First-principles data

wurtzite AlN in P63mc, O on N's site next to Si on Al's site, charge +1, spin 1/2, about Cs symmetry, nucleus: Al with 4 N at 1.87 to 1.90 Å, 6.38 Å from the atom with the most spin, mean of 2 alike by hybrid DFT (HSE06) (remark: this charge is never the stable one) -> quadrupole coupling eQVzz/h of ²⁷Al 2.09 MHz, field-gradient asymmetry η 0.41, net spin on the atom (in its Voronoi cell) 0.001 electrons